DFT results

compound & symmetry & system & method & remark & surface energy [J/m²] \\
\hline
ReGa3 & P42/mnm & (100) surface, 9.7 Å film & PBEsol & - & 1.8 \\
Ta$_{5}$Pt intermetallic & C2/m & (110) slab, slab thickness = 9.5 Å & BEEF-vdW & doubtful: it includes the strain energy of another functional's geometry & 2.8 \\
Mn2IrN & P-6m2 & (11-20) surface, 4.0 Å film & MACE-MPA-0 (machine-learned potential) & - & 2.4 \\
As1 Cu2 Ni1 S4(100) surface & I$\bar{4}$2m & slab thickness = 7.8 Å & r2SCAN & - & 0.6 \\
V$_{2}$WRh intermetallic & P4/mmm & (110) slab, slab thickness = 6.4 Å & LDA & doubtful: it includes the strain energy of another functional's geometry & 3.1 \\
PuRu$_{2}$Si$_{2}$ (plutonium ruthenium silicide) & I4/mmm & (100) slab, slab thickness = 4.1 Å & PBEsol & - & 2.3 \\
MgCd$_{4}$Se$_{5}$ (magnesium cadmium selenide) & I$\bar{4}$ & (100) slab, slab thickness = 9.6 Å & PET-OMat-S (machine-learned potential) & - & 0.5 \\
TaRuAu intermetallic & I4mm & (110) slab, slab thickness = 4.7 Å & N12 & - & 1.9 \\
VWGe4 & P4/mmm & (110) surface, 9.3 Å film & r²SCAN+rVV10 & doubtful: it includes the strain energy of another functional's geometry & 2.0 \\
TiAg$_{2}$Cu$_{3}$Al$_{4}$ intermetallic & Cm & (010) slab, slab thickness = 4.1 Å & optPBE-vdW & doubtful: it includes the strain energy of another functional's geometry & 1.0 \\
Ta2NbIn2Se6 & R32 & (10-11) surface, 15.2 Å film & r2SCAN & - & 0.8 \\
YPdBi$_{2}$ intermetallic & P4/nmm & (100) slab, slab thickness = 9.2 Å & r2SCAN & - & 0.7 \\